Simulation summary

Task: estimate the r2SCAN result for interstitial B at the Σ3 (112)[1-10] symmetric tilt grain boundary in fluorite CoSi2 (one solute atom per 1.04 nm²) (remark: not checked against measurements).
Answer: E_seg at the most stable site, relative to a bulk CoSi₂ interstitial site (negative = bound) -1.50 eV